Computed values

When Ti impurity at the bcc-Mo Σ11(113)[1-10] STGB (substituting for Mo 2.8 Å from the boundary plane, one solute atom per 0.99 nm²) is calculated with r2SCAN meta-GGA (remark: this method missed its lab check), the segregation energy from substitutional solution in bulk molybdenum (negative when the solute is bound) is 0.12 eV.
When the reaction Ru(OH)* + H* → Ru* + H2O* on Ru(10-15) is calculated with harmonic transition-state theory on optB88-vdW//rev-vdW-DF2 (remark: the same calculation in rev-vdW-DF2 missed its lab check on barriers; the saddle is only one stage's, and another may be higher; DFT didn't follow the whole path), the base-10 logarithm of the per-site forward rate constant in s⁻¹ at 200 °C and unit coverages is -1.3, the base-10 logarithm of the per-site forward rate constant in s⁻¹ at 300 °C and unit coverages is 1.3, the base-10 logarithm of the per-site forward rate constant in s⁻¹ at 400 °C and unit coverages is 3.1 and the lg(k<sub>rev</sub>/s⁻¹) at 300 °C, site-normalised, unit coverages is 7.6.
When gaseous WOCl4(NCMe) (name: (acetonitrile)tetrachlorooxotungsten) is calculated with binary-encounter-Bethe (BEB) theory on Hartree-Fock orbitals with an ωB97M-V threshold (remark: not checked against measurements; Hartree-Fock's electronic state may differ from DFT's), the total electron-impact ionization cross section at 100 eV is 22.2 Å², the total electron-impact ionization cross section at 200 eV is 17.8 Å², the total electron-impact ionization cross section at 500 eV is 10.5 Å² and the total electron-impact ionization cross section at 1000 eV is 6.38 Å².
When the association complex formed by Al(CH<sub>3</sub>)<sub>2</sub>Cl and Zn(C<sub>2</sub>H<sub>5</sub>)<sub>2</sub> in the gas phase before they exchange ligands to yield Al(C<sub>2</sub>H<sub>5</sub>)(CH<sub>3</sub>)Cl and Zn(C<sub>2</sub>H<sub>5</sub>)(CH<sub>3</sub>) (singlet) is calculated with ωB97M-V//ωB97X-D3(BJ) (remark: not checked against measurements), the enthalpy minus the summed enthalpies of the isolated reactants, all at 298 K is -61.1 kJ mol⁻¹.
We ran BEEF-vdW on rev-vdW-DF2 geometries on an ordered monolayer of the amine C6H7N (R-NH2 → RNH2*, R = phenyl) on pristine (-111) facet of monoclinic-phase HfO<sub>2</sub> (4.58 molecules per nm², 2 per cell) (remark: this kind of calculation missed its lab check; such changes were mostly too negative; protons moved, so the layer isn't quite the equation's product) and found that its work function change upon coating (vacuum level shift, no band bending) is -1.16 eV.
When the third intermediate in the aqueous cleavage of the Si-N bond of Si(NH2)3-NHSiH3 (a cluster model of silicon nitride) by H3PO4 (3 further explicit waters, etchant at 1 mol/L, associative path; at this point: adduct) is calculated with B3LYP-D4/C-PCM, the distance between the central Si and the leaving N is 1.960 Å, the silicon–oxygen distance in the new bond is 1.643 Å and the angle between the newly formed bond and the leaving-group bond is 86 deg.
When the C<sub>Si</sub>–C<sub>Si</sub> pair in alpha-quartz silicon dioxide (charge +1, spin 1/2, about C1 symmetry, nucleus: O with 2 Si at 1.61 Å, 2.61 Å from the atom with the most spin) is calculated with r2SCAN on HSE06 geometries (remark: in a test radical the isotropic part was over 25% off the all-electron value), the ¹⁷O isotropic hyperfine coupling constant is -3.15 MHz and the ¹⁷O anisotropic HFCC A<sub>aniso</sub> (A∥ = A<sub>iso</sub> + 2A_aniso) is -8.66 MHz.
We ran HISS on substitutional N on the O site in amorphous In-Zn-O (In:Zn = 5:1) (at an O site originally bonded to Zn at 2.04 Å, In at 2.27 Å, In at 2.32 Å, In at 2.43 Å, In at 2.53 Å) (remark: a learned potential made the glass; not checked against measurements, and a related check on crystals missed; a single hole may be bound too weakly; one site in one model) and found that its effective correlation energy U_eff is -0.07 eV.
When the gas-phase dissociative ionization e⁻ + Ge(OMe) → Ge + OCH3⁺ (rearranged) + 2 e⁻ is calculated with ωB97M-V//ωB97X-D3(BJ) (remark: not checked against measurements; an atom's spin-orbit lowering may be too small), the 0 K thermochemical limit for the reaction is 10.79 eV.
When a Ge atom (bonded to 3 Si at 2.39 to 2.46 Å and 1 Ge at 2.49 Å; 0.5 Å into the Si0.75Ge0.25 from the interface) in a stack of SiO<sub>2</sub>/Si<sub>0.75</sub>Ge<sub>0.25</sub>(001) stack with the Si<sub>0.75</sub>Ge<sub>0.25</sub> coherently strained to silicon is calculated with HSE06 hybrid DFT (remark: one small model of the interface; the alloy is an ordered stand-in), the Ge IAO charge (ground state) is -0.24 e.
We ran PW6B95-D3(BJ)//ωB97X-D3(BJ) on the gas-phase protolysis MoF6 + CH3CH(CH3)OH → Mo(CH3CH(CH3)O)F5 + HF (remark: the same calculation in ωB97M-V missed its lab check on activation energies) and found that its enthalpic barrier at 298 K from infinitely separated reactants along the singlet reaction path is 34.4 kJ mol⁻¹.
We ran DFT (PBEsol) on the band of the C-C stretch of CH3 bonded to C (mixed with the rock of CH3 bonded to C; skeletal bend at S bonded to C and three Co; one mode per cell) at the reacting site after the step EtSH → SEt* + H* (EtSH dissociates at a bond to H) on bare cobalt (0001) substrate (0.8 nm² cell) (remark: the product may have lower forms) and found that its bond length averaged over the stretching bonds is 1.510 Å.
We ran r2SCAN+rVV10 + harmonic transition-state theory on rescaled rev-vdW-DF2 geometries and vibrations on inward hopping of S at the Al termination of RuAl(100) (1.4 S atoms/nm², from its most stable site up to 2.15 Å deep to that 2.15 to 4.3 Å deep) (remark: not checked against measurements; a host atom moved far off its site; metastable, as a structure with a displaced host atom lies over 1 eV lower; the saddle leads to a state with a displaced host atom) and found that its log10 k (k in s⁻¹) at 200 °C is -0.8, its log10 k (k in s⁻¹) at 300 °C is 1.5 and its log10 k (k in s⁻¹) at 400 °C is 3.2.
We ran r2SCAN meta-GGA on nitrogen incorporated in place of oxygen in an amorphous oxide of In, Ga and Zn in the atomic ratio 1:1:2 (at an O site originally bonded to Zn at 1.94 Å, Zn at 2.00 Å, In at 2.12 Å, Ga at 2.14 Å) (remark: a learned potential made the glass; not checked against measurements, and a related check on crystals missed; one site in one model) and found that its (+1/-1) transition level above the valence band is 0.35 eV.
We ran B2GP-PLYP-D3(BJ)//ωB97X-D3(BJ) on the gas-phase dissociative electron attachment e⁻ + B(vinyl)Cl2 → BCl2 + C2H3⁻ (remark: not checked against measurements) and found that its 0 K thermochemical limit for the reaction is 4.36 eV.
We ran B2GP-PLYP-D3(BJ)//ωB97X-D3(BJ) on gaseous ZrCl(NH2)3 (name: triamidochlorozirconium) (remark: not checked against measurements; the ion is at best metastable; a dipole-bound anion wouldn't show in this basis) and found that its EA_adiab is -0.15 eV.